amorphous InGaZnO4 of low density (4.75 g/cm³), Zn atom (bonded to 4 O; 2.87 Å from the defect) at an O vacancy holding one H (charge +1; as H on metal; the missing O was bonded to 2 In and 1 Zn; nearest metals In at 2.1 Å, Zn at 2.5 Å, In at 2.6 Å, Zn at 2.9 Å and Zn at 3.7 Å) by DFT (r2SCAN) (remark: not checked against measurements; a learned potential made the glass; without the cell's charged background, about 0.2 eV higher per unit of positive charge; with the core hole its sign may differ) -> Zn 1s binding energy shift without final-state effects, relative to the Zn average in the defect-free film 0.80 eV, ΔEB(Zn 1s, initial state) with respect to the same site in the defect-free cell 0.15 eV
bare Ru(0001), surface Ru atom (bonded to 9 Ru, and to Cl of the adsorbate; level with the adsorbate-free surface's top heavy atom; one of 4 alike) beside intact adsorbed MoO2Cl2, coverage 0.99 per nm² by RPBE ΔSCF on r²SCAN+rVV10 geometries (remark: its lab check passed, but had no case like this; partly dissociated, with a bond stretched by over 18%; at best metastable, as a reacted form is lower) -> Ru 3d5/2 binding energy (referenced to the Fermi level, calibrated to one measured line) 279.68 eV, XPS chemical shift of Ru 3d5/2 from the substrate component -0.31 eV
the gas-phase ion-pair formation e⁻ + MeC≡CMe → CH3CCCH2⁺ + H⁻ + e⁻, parent molecule: 2-butyne by ωB97M-V//ωB97X-D3(BJ) (remark: not checked against measurements) -> 0 K thermochemical threshold energy 10.86 eV
hexagonal HfBr₃ [P6₃/mcm] by RPBE//rev-vdW-DF2 (remark: not checked against measurements; has imaginary modes; open d shells are described poorly without a U) -> formation energy per atom (from solid Hf and Br₂ gas) -1.3 eV per atom
bixbyite In2O3 [Ia-3], Au migration by the interstitial mechanism, path: the lowest for long-range travel, charge +3 by DFT (r2SCAN) (remark: not checked against measurements) -> Em(ΔV/V0 = -1.5%, hydrostatic strain) 1.409 eV, Em(ΔV/V0 = +1.5%, hydrostatic strain) 1.394 eV, migration energy at -2% biaxial strain in the (001) plane for the most favorable orientation 1.370 eV, migration energy at +2% biaxial strain in the (001) plane for the most favorable orientation 1.323 eV, lowest migration barrier over all orientations with uniaxial stress along [110] giving -1% strain 1.392 eV, lowest migration barrier over all orientations with uniaxial stress along [110] giving +1% strain 1.402 eV
α-Ti, vacancy-assisted diffusion of substitutional zirconium on titanium sites, path: the lowest for long-range travel by DFT-PBEsol (remark: a rival form or path lies close; this method missed its lab check) -> migration volume ΔVm = ∂Em/∂P -1.0 Å3, slope of migration energy vs. tensile biaxial strain in the (001) plane 34 meV/%, minimum strain derivative of the migration barrier over orientations, uniaxial stress along [100] (tensile strain positive) -9 meV/%, max. dE_m/dε over orientations (uniaxial stress ∥ [100], tensile ε > 0) 41 meV/%
Hf₀.₅Zr₀.₅O₂ with the tetragonal P42/nmc structure, epitaxially strained to the (001) plane of the polar phase at -2% biaxial strain, in its own lowest-energy orientation, single Hf₁₆Zr₁₆O₆₄ SQS by HSE06 on r²SCAN+rVV10 geometries (remark: not checked against measurements) -> HOMO energy relative to the polar Pca2_1 film, anion-aligned -0.12 eV, conduction band minimum relative to that of the polar Pca21 film (aligned at the anions) 0.00 eV
β-Si3N4(0001) with 6.0 NH2 and 6.0 NH per nm², band of the Mo-N stretch of N bonded to Mo and Si (mixed with the twist of NH2 bonded to two Si; Si-N stretch of N bonded to Mo and Si; one mode per cell) at the reacting site before the step N-MoF5* + N2H4 → N-MoF4(NHNH2)* + HF (earlier: MoF6 binds at N-H and loses F as HF; one surface proton had also moved), 1.5 nm² cell by rev-vdW-DF2 -> d_avg of the bonds involved in the stretching mode 1.783 Å
gaseous GeFBr3, name: tribromofluorogermane by CCSD(T)//ωB97X-D3(BJ) -> IE_v 11.16 eV
Cu on Ta's site in amorphous Ta39Al14N47, mean over sites by RPBE on r²SCAN geometries (remark: not checked against measurements; a learned potential made the glass) -> E_f of the substitutional defect relative to bulk Cu and bulk Ta 1.59 eV
alpha-Al₂O₃, vacant oxygen site paired with a carbon dopant on an oxygen site (Va_O–C_O), charge +1, spin 1/2, about C1 symmetry, nucleus: Al with 5 O at 1.88 to 2.02 Å and 1 C at 1.99 Å, 1.99 Å from the atom with the most spin by DD-PBE0 on HSE06 geometries (remark: the isotropic part lacks core polarization) -> isotropic hyperfine parameter a for ²⁷Al 35.4 MHz, ²⁷Al anisotropic hyperfine constant b (A∥ = a + 2b) 5.82 MHz
H_i at the a-SiO₂/a-InGaZnO₄ interface (model no. 2), 3.5 Å inside a-InGaZnO₄ from interface 2, coordinated by 1 O (q = +1) or by 1 Ga and 1 In (q = -1) by HISS (remark: one site in one model; one charge is only metastable; the glass itself may hold the carrier; not converged with the cell's size; its depth differs with its charge; the same calculation in HSE06 missed its lab check) -> +1/-1 trap level above the valence band edge of amorphous InGaZnO₄ 4.29 eV